Simulation summary

HfPtSSe3 (P3m1) by DFT-LDA => lowest optical phonon at the zone centre (negative if imaginary) 30.11 cm⁻¹
Sc2ZnO4 (R3m), at 4 GPa by DFT (PBEsol) => lowest optical phonon at the zone centre (negative if imaginary) 90.82 cm⁻¹, mean lattice thermal conductivity at 300 K 7.336 W/(m K), lattice thermal conductivity across the c axis at 300 K 8.264 W/(m K), lattice thermal conductivity along the c axis at 300 K 5.479 W/(m K), mean lattice thermal conductivity at 300 K with a single isotope of each element 7.410 W/(m K)
intermetallic CoAu2CuSn2 (#71), +1.5% [100] uniaxial strain by PET-OMat-S (machine-learned potential) (remark: not the ground state) => lowest optical phonon at the zone centre (negative if imaginary) 53.12 cm⁻¹
Au3O4P (#164) by rVV10 => lowest optical phonon at the zone centre (negative if imaginary) -85.87 cm⁻¹
titanium niobium molybdenum nitride Ti2NbMoN2 (#44) by DFT (PBEsol) => lowest optical phonon at the zone centre (negative if imaginary) 127.1 cm⁻¹
lithium oxide LiO (#136), +1.6% [100] uniaxial strain by DFT (PBEsol) => lowest optical phonon at the zone centre (negative if imaginary) 116.6 cm⁻¹
L12 Al3Ti (#221) by HISS+SOC => lowest optical phonon at the zone centre (negative if imaginary) 280.4 cm⁻¹
AsC2Hf4Se (#187) by DFT (PBEsol) => lowest optical phonon at the zone centre (negative if imaginary) 76.84 cm⁻¹, resistivity from phonons at 300 K (in the basal plane) 18.86 μΩ cm, resistivity from phonons at 300 K (along c) 41.34 μΩ cm, electron-phonon coupling constant λ 0.293, electrons' mean free path at 300 K 8.848 nm
intermetallic Mg2NiCu3 (#166) by optB88-vdW => lowest optical phonon at the zone centre (negative if imaginary) 99.08 cm⁻¹
RbLiTe (P-6m2) by DFT (PBEsol) => lowest optical phonon at the zone centre (negative if imaginary) 70.66 cm⁻¹, mean lattice thermal conductivity at 300 K 1.669 W/(m K), lattice thermal conductivity across the c axis at 300 K 1.935 W/(m K), lattice thermal conductivity along the c axis at 300 K 1.139 W/(m K), mean lattice thermal conductivity at 300 K with a single isotope of each element 1.752 W/(m K), mean electronic relative permittivity 4.344
strontium zinc phosphide SrZn2P2 (#139) by DFT (PBEsol) => lowest optical phonon at the zone centre (negative if imaginary) 73.82 cm⁻¹
Zr2S (P-3m1) by DFT-LDA => lowest optical phonon at the zone centre (negative if imaginary) 132.2 cm⁻¹
β-NaS, +1% biaxial strain parallel to (0001) by DFT (PBEsol) => lowest optical phonon at the zone centre (negative if imaginary) 66.22 cm⁻¹, mean lattice thermal conductivity at 300 K 1.433 W/(m K), lattice thermal conductivity across the c axis at 300 K 1.659 W/(m K), lattice thermal conductivity along the c axis at 300 K 0.982 W/(m K), mean lattice thermal conductivity at 300 K with a single isotope of each element 1.435 W/(m K)
intermetallic FePt (#129) by HSE06 hybrid DFT (remark: doubtful: it relaxed to a cell whose proportions differ from the given one's by over 8%) => lowest optical phonon at the zone centre (negative if imaginary) 83.45 cm⁻¹
TiZr3S5Se3 (P3m1) by r²SCAN+rVV10 => lowest optical phonon at the zone centre (negative if imaginary) 14.83 cm⁻¹
intermetallic MgZr3 (#139), +1.5% biaxial strain parallel to (001) by HSE06 hybrid DFT => lowest optical phonon at the zone centre (negative if imaginary) 67.38 cm⁻¹